DFT results

An O atom (bonded to 2 In and 2 Zn; 3.99 Å from the defect) at interstitial H (charge -1; as a hydroxyl; nearest metals Zn at 2.4 Å, Zn at 2.5 Å, In at 2.6 Å, Zn at 2.7 Å and In at 2.9 Å) in amorphous indium-zinc oxide (1:5 In:Zn) was studied in r2SCAN (remark: not checked against measurements; a learned potential made the glass; it may ionize in a larger cell; metals trap two of the electrons, and in HSE06 such forms are almost never as stable as charge +1; without the cell's charged background, about 0.2 eV higher per unit of positive charge; with the core hole its sign may differ), where its initial-state O 1s core-level binding energy shift relative to the O average in the defect-free film equals -0.24 eV and its O 1s BE shift (initial state only, same atom, defective minus pristine) equals -0.14 eV.
orthorhombic NiSi in Pnma (MnP-type phase, cell edges b < a < c, stretched along [001] with zero transverse and shear stresses) was studied in RPBE (remark: not well converged with the k-mesh, so an early peak may not be real), where its Cauchy stress at 1% tensile strain equals 1.22 GPa, its Cauchy stress at 2.5% tensile strain equals 3.09 GPa, its Cauchy stress at 5% tensile strain equals 4.68 GPa, its Cauchy stress at 7.5% tensile strain equals 7.47 GPa, its Cauchy stress at 10% tensile strain equals 10.4 GPa and its Cauchy stress at 12.5% tensile strain equals 12.5 GPa.
Within PBEsol on r2SCAN geometries, Ag migration by the vacancy mechanism in WC in P-6m2 (on W's site, paired with a vacancy of W) (remark: not checked against measurements; activation energies built on it missed their lab check) is found to have an in-plane migration barrier, (001) plane of 3.96 eV, an upper bound on the barrier to 3D long-range migration, Em of 4.52 eV and an energy of the highest solute–vacancy exchange transition state above the lowest-energy solute–vacancy pair of 2.71 eV.
Ti(CH3NCH2)(N(CH3)2)2Cp adsorbed on Al-terminated Al3Ti(110) was studied in r2SCAN+rVV10//rev-vdW-DF2 (remark: the same calculation in rev-vdW-DF2 missed its lab check; may include the slab's own magnetism), where its formation energy referenced to solid Ti and gas-phase CH₄, NH₃ and H₂ equals 9.94 eV.
As at the Al position (As_Al) in wurtzite AlN in P6₃mc (charge -3, spin 1/2, about C1 symmetry, nucleus: Al with 4 N at 1.81 to 1.90 Å, 3.22 Å from the atom with the most spin) was studied in r2SCAN on HSE06 geometries (remark: this charge is never the stable one), where its ²⁷Al quadrupolar coupling constant equals -4.77 MHz and its atomic spin population (Voronoi partitioning) equals 0.008 electrons.
Ru(EtCp)2 adsorbed on chlorinated monoclinic HfO2(-111), with 2.3 terminal Cl and 6.9 bridging Cl per nm² (undissociated, 0.76 molecules/nm²) was studied in r2SCAN+rVV10, where its shortest adsorbate-surface H(ads)···Cl(surf) contact (non-bonded) equals 2.65 angstrom.
the reaction SiHCl2* → SiCl2* + H* on ZrSi2(021) was studied in non-spin-polarized r2SCAN+rVV10//rev-vdW-DF2 (remark: the same calculation in rev-vdW-DF2 missed its lab check; these minima needn't be the lowest), where its forward reaction barrier relative to the local minimum directly before the TS equals 0.142 eV and its Ea,rev from the local minimum directly following the TS equals 0.123 eV.
A surface Mo atom (bonded to O and 10 Mo, and to Cl of the adsorbate; 1.1 Å below the adsorbate-free surface's top heavy atom; one of 4 alike) beside reacted Si2Cl6 (split into Cl4Si2 (on O) and 2 × Cl (on Mo)) on p(2×1)-O/Mo(110) (0.5 ML, threefold hollow) (at a coverage of 0.89/nm²) was studied in r2SCAN on r2SCAN+rVV10 geometries (remark: other products may be lower), where its net Bader charge of the molybdenum atom in the ground state equals 0.51 e, its final-state partial charge on Mo from Bader analysis, including the charge of the core hole equals 0.06 e and its CLS_max − CLS_min for Mo 3d5/2 over like atoms (initial state) equals 0.14 eV.
Within LAK on r2SCAN geometries, an O atom (bonded to 3 In and 1 Ga; 2.52 Å from the defect) at an O vacancy (charge +2; the missing O was bonded to 3 In and 1 Zn; nearest metals In at 2.2 Å, In at 2.2 Å, In at 2.4 Å, Zn at 2.9 Å and In at 3.6 Å) in amorphous multicomponent oxide with In, Ga and Zn cations in a mole ratio of 2:1:1 (remark: such values missed their lab check; a learned potential made the glass; includes a lasting rearrangement of the glass) is found to have an electric quadrupole coupling constant C_Q of the O-17 nucleus of -2.52 MHz.
A surface W atom (bonded to 10 W, and to Cl and Hf of the adsorbate; 0.1 Å above the adsorbate-free surface's top heavy atom; one of 3 alike) beside intact adsorbed HfCl4 on bare W(110) (coverage 0.88 per nm²) was studied in RPBE ΔSCF on r2SCAN+rVV10 geometries (remark: its lab check passed, but had no case like this), where its W 4f7/2 XPS peak position on a Fermi-referenced binding-energy scale calibrated with one measured line equals 31.32 eV and its W 4f7/2 BE shift from the substrate signal equals -0.07 eV.
layered hexagonal GaN doped with 6.25 cat% B, held flat (σ = 0, single SQS configuration, Ga₄₅B₃N₄₈) was studied in r2SCAN+rVV10 (remark: not checked against measurements), where its a-axis length equals 3.229 angstrom and its c-axis length equals 4.895 angstrom.
the splitting of the Ge-Ge bond by aqueous F⁻ in the GeH(OH)₂-GeH₃ cluster representing germanium (3 additional explicit H₂O, etchant at 1 mol L⁻¹, associative reaction path) was studied in r2SCAN-D4/SMD//B3LYP-D4 (remark: this method missed its lab check; in ωB97M-V/SMD it lies below a neighboring minimum, so is no barrier from that side), where its activation free energy from the separated reactants to the first transition state (Ge–F bond formation) at 25 °C equals 37.9 kJ/mol.